{"formula": "1T-SnSe₂", "xc": "PBE0@PBE", "theoretical largest eigenvalue gap in the neighborhood of the Fermi level [eV]": 1.749, "theoretical ε(lowest unoccupied) − ε(highest occupied) [eV]": 1.749, "measured": "band gap 0.97 eV (trigonal)"}
{"formula": "Pb₄SO₃", "case": "two-dimensional (2D) nanosheet", "xc": "HSEsol", "theoretical bandgap energy [eV]": 2.39}
{"formula": "Zr2NbN3", "sg": "P-3m1", "case": "(10-10) surface, 8.3 Å film", "xc": "PBEsol", "surface energy σ [J m-2]": 2.72}
{"formula": "W₂MoC₃", "sg": "P-6m2, hexagonal", "case": "Mo(W)⁰, 24-atom cell", "xc": "r²SCAN", "avg. 1NN radial relaxation around the defect (+ outward, − inward) [angstrom]": 0.004, "maximum host-atom displacement [angstrom]": 0.005}
{"formula": "MgSi₂", "sg": "R-3m, rhombohedral", "case": "Oᵢ⁰, 48-atom cell, Mg-rich", "xc": "PBEsol", "remark": "doubtful", "defect formation enthalpy ΔHf [eV]": -4.27}
{"formula": "Co2B", "case": "(101) film, about 8 Å thick, with C for the outermost B", "xc": "PBEsol", "net spin moment [Bohr magnetons per atom]": 0.65}
{"formula": "ordered Ga₀.₁₂₅Al₀.₈₇₅", "sg": "Cmmm, orthorhombic", "case": "v(Al)⁰ (next to 11 Al and 1 Ga), 32-atom cell", "xc": "PBEsol", "avg. 1NN radial relaxation around the defect (+ outward, − inward) [angstrom]": -0.050, "maximum host-atom displacement [angstrom]": 0.092}
{"formula": "β-brass (CuZn)", "case": "Li(Zn), 12.5% Li", "xc": "r²SCAN", "cell length a [angstrom]": 2.920, "average nearest-neighbor distance at the 8-coordinate dopant site [angstrom]": 2.527, "ΔV_atom/V_atom [%]": -0.303}
{"formula": "ZrPbGeSiO₈", "sg": "I-4, tetragonal", "xc": "MACE-MPA-0+D3(BJ) (machine-learned potential)", "elastic Debye temperature θD [K]": 481.6}
{"formula": "ordered In₀.₂Ga₀.₈As₀.₈Sb₀.₂", "sg": "R3m, rhombohedral", "xc": "PBEsol", "average volume per atom [A^3/atom]": 25.0}
{"formula": "PdNiSi₂", "sg": "Pmc2₁, orthorhombic", "case": "(010) slab, 17.8 Å film", "xc": "AM05", "vacuum work function [eV]": 4.21}
{"formula": "Ge₂SiC", "sg": "P3m1, trigonal", "case": "(11-20) slab, 7.0 Å film", "xc": "PBEsol", "conduction band minimum below the vacuum level [eV]": 4.33}
{"formula": "FeMoSi2", "sg": "P21", "case": "(001) surface, 14.0 Å film", "xc": "r²SCAN", "remark": "doubtful", "vacuum work function [eV]": 3.85}
{"formula": "ordered Cd₀.₅Zn₀.₅Te", "sg": "I-42d, tetragonal", "case": "(110) slab, 6.7 Å film", "xc": "HSE06@PBE", "theoretical direct gap Eg,dir [eV]": 2.404}
{"formula": "θ-Al₂O₃", "xc": "PBE+D3", "E_form [eV/atom]": -3.04, "measured": "Al2O3 (α, R-3c): formation enthalpy -1675.7 kJ/mol, or -3.4735 eV/atom"}
{"formula": "ordered ScTa₀.₅Nb₀.₅O₄", "sg": "C2, monoclinic", "xc": "r²SCAN", "E_form [eV/atom]": -3.39}
{"formula": "TiWAs₂", "sg": "Imm2, orthorhombic", "case": "v(W)⁰, under +1% of biaxial strain in the (010) plane ({100} on the underlying tetragonal axes), 36-atom cell, from the pure elements", "xc": "PBE", "remark": "doubtful: it includes the strain energy of another functional's geometry", "defect formation enthalpy ΔHf [eV]": 1.12}
{"formula": "InP", "sg": "P4/nmm, tetragonal", "xc": "PBE+D3(BJ)", "cell length a [angstrom]": 4.510, "c lattice constant [angstrom]": 4.177, "density [g/cm3]": 5.699, "mean distance to the closest neighbouring atom [angstrom]": 2.678, "mean interlayer d-spacing [angstrom]": 4.177, "measured": "InP (F-43m): density 4.78 g/cm³ (single crystal, 298 K)"}
{"formula": "HfSnS4", "sg": "P3m1", "case": "Sb substituting for Sn, 25% Sb", "xc": "PBE+D3(BJ)", "remark": "doubtful", "net spin magnetization integrated over the cell [Bohr magnetons]": 0.093, "largest on-site spin moment [Bohr magnetons]": 0.014}
{"formula": "InLiO", "sg": "P4/mmm, tetragonal", "case": "In(Li)⁰, 24-atom cell, from the pure elements", "xc": "MACE-MPA-0 (machine-learned potential)", "defect formation enthalpy ΔHf [eV]": 1.44}
{"formula": "NaBiF4", "sg": "R-3m", "xc": "PBEsol", "theoretical bandgap energy [eV]": 4.34}
{"formula": "Ni3Cl5Br", "sg": "Cm", "case": "sheet, 2 layers", "xc": "rev-vdW-DF2", "cleaving energy [J m-2]": 0.24}
{"formula": "TaNbCN", "sg": "Pm, monoclinic", "case": "Bi(Nb) (site 3 of 3), 1 in 6", "xc": "PBEsol", "substitutional energy [eV]": 6.57}
{"formula": "ordered Hg₀.₅Zn₀.₅S₀.₅Se₀.₅", "sg": "P3m1, trigonal", "case": "(11-20) slab, 4.0 Å film", "xc": "PBEsol", "surface energy σ [J m-2]": 0.19}
{"formula": "ordered Ge₀.₅Si₂.₅N₄", "sg": "I-4, tetragonal", "case": "In(Si) (site 2 of 2), 1 in 10", "xc": "RPBE", "theoretical largest eigenvalue gap in the neighborhood of the Fermi level [eV]": 2.594, "theoretical ε(lowest unoccupied) − ε(highest occupied) [eV]": 0.000}
{"formula": "ilmenite CdSnO₃", "sg": "R-3, rhombohedral", "case": "(0001) slab, 15.0 Å film", "xc": "vdW-DF-cx", "remark": "doubtful: it includes the strain energy of another functional's geometry", "surface energy σ [J m-2]": 0.92}
{"formula": "nisbite (NiSb₂)", "case": "(100) slab, 10.4 Å film", "xc": "PBE", "electronic DOS in a window of about ±0.2 eV centered on the Fermi energy [states/eV per atom]": 0.352}
{"formula": "beta-GaS", "case": "two-dimensional (2D) nanosheet, 2 layers", "xc": "revPBE+D3(BJ)", "conduction band minimum below the vacuum level [eV]": 3.76}
{"formula": "ordered Zr₀.₅Ti₀.₅O₂", "sg": "C2/m, monoclinic", "case": "(100) slab, 12.2 Å film", "xc": "MACE-MPA-0 (machine-learned potential)", "surface energy σ [J m-2]": 0.84}
{"formula": "rhombohedral WS₂", "xc": "PBE+D3(BJ)", "E_form [eV/atom]": -0.96, "measured": "WS2 (P63/mmc): formation enthalpy -62 kcal/mol (298 K)"}
{"formula": "LaSi₂NbO₈", "sg": "I-4m2, tetragonal", "xc": "MACE-MPA-0 (machine-learned potential)", "compression modulus [GPa]": 163}
{"formula": "YIn₃N₄", "sg": "Pm-3m, cubic", "xc": "r²SCAN", "cell length a [angstrom]": 4.732}